First-principles data

## MgZrTiO₅ (C2/m)
r2SCAN meta-GGA results
shortest interatomic distance: 1.852 Å

## CaY₂ZrP₄ (P2/m), neutral Zr on the Ca site (Zr_Ca), 32-atom host supercell, chemical potentials taken from the elemental phases
MS-PBEl results
remark: doubtful: it includes the strain energy of another functional's geometry
formation enthalpy: -1.13 eV

## Y₃In₃ZrTe₈ (R-3m), neutral Zr on the In site (Zr_In), 30 atoms per supercell
r2SCAN meta-GGA results
remark: doubtful: the moment doesn't fit the electron count, so bands are partly filled on this k-mesh
total spin magnetic moment of the cell: 2.767 Bohr magnetons
maximum local spin moment: 1.301 Bohr magnetons

## WMo3S4Te4 (Pmm2), neutral S vacancy (next to 3 Mo), 24-atom cell, from the pure elements
SCAN+rVV10 results
remark: doubtful: it includes the strain energy of another functional's geometry
formation enthalpy: 3.34 eV

## Hf2In4Ga (P4/mbm), (100) surface, 15.0 Å film
GGA-PBEsol results
E_surf: 1.47 J m-2

## Ni2Si (P-62m), Al substituting for Si (11-fold site), 1 in 9
PET-OMAD-S (machine-learned potential) results
substitution energy E_sub: 0.47 eV

## PdZrAs₂ (P4/nmm), (100)-oriented surface, film thickness 5.8 Å
HSE06 hybrid DFT results
computed energy gap: 0.00 eV

## Sr₂CoPtO₆, (100) thin film, thickness ≈ 8 Å, Se substituted for the outermost O
HSE06 hybrid DFT results
computed energy gap: 0.00 eV

## CoNiCu₄ (Cm), (010)-oriented surface, film thickness 7.4 Å
DFT-LDA results
N(E) within ~0.2 eV of E_F: 0.847 states/eV per atom
spin polarization P close to the Fermi level: -59.94 %
maximum local spin moment: 1.685 Bohr magnetons

## ordered W₀.₂₅Mo₀.₇₅Se₁.₅Te₀.₅ (Cm), Bi at the Se position (Bi_Se) (site 1 of 3), substitution level 1/12
r2SCAN+rVV10 results
lattice constant a: 6.743 Å
cell length b: 27.14 Å
c: 3.376 Å
average of the 3 shortest interatomic distances from the doping site: 2.861 Å
atomic volume change ΔΩ/Ω_0: 1.523 %

## B19 VPt (Pmma), (001)-oriented surface, film thickness 9.5 Å
HSE06 hybrid DFT results
electron work function: 4.91 eV

## VW₂Si₆ (C222), neutral vanadium vacancy (Vac_V), 36 atoms per supercell
r2SCAN meta-GGA results
mean outward NN displacement Δr around the defect: -0.037 Å
maximum host-atom displacement: 0.094 Å

## Au₄Ga₃Sn₃ (P3m1), neutral Sn vacancy (V_Sn) (site 3 of 3), 40-atom host supercell, chemical potentials taken from the elemental phases
GGA-PBEsol results
remark: doubtful
formation enthalpy: 1.06 eV

## ScZrS (P4/nmm), neutral Sc-on-S antisite, 24-atom cell
HSE06 hybrid DFT results
N(E) within ~0.4 eV of E_F: 0.553 states/eV per atom

## Mg3S2Se (Cm)
HSEsol results
directional harmonic mean hole mass ⟨1/m_h*⟩⁻¹: 0.655 mₑ

## Pt2Ga2Al (P-3m1)
r2SCAN meta-GGA results
cell volume per atom: 16.2 Å^3/atom